With r2SCAN, we obtain for one added atom of aluminum in niobium disilicide (space group P6_222) (on a Si site, having kicked out the Si atom) an atomic magnetic moment of aluminum of 0 μ_B, a relaxation volume of 20.0 Å³, a shortest aluminum-silicon distance of 2.28 Å and a shortest aluminum-niobium distance of 2.52 Å.